Computed values

monoclinic ScBAs2 (space group Cm), neutral Sc monovacancy (12-fold site), 36-atom host supercell, chemical potentials taken from the elemental phases
functional: MACE-MPA-0 (machine-learned potential)
defect formation energy: 2.9 eV